Calculated properties

formula; symmetry; theory; result; lab value
monoclinic Ga2BaSi2O8; C2/c, No. 15; HSE06+D3; static dielectric constant 7.8; Ga2BaSi2O8 (phase not stated): static permittivity = 7.6 (ceramic, at microwave frequency)
orthorhombic ZnDyCsTe3; Cmcm, No. 63; PBE+D3; ΔE_f -1.07 eV/atom; -